[r2SCAN shifted to the HSE06 gap] Na2SbO(OH)5 [P-1]: refractive index in the long-wavelength limit = 1.62, ε∞ = 2.62, refractive index at a wavelength of 589 nm = 1.64, birefringence in the long-wavelength limit = 0.034, birefringence at a wavelength of 589 nm = 0.035, Abbe number Vd = 54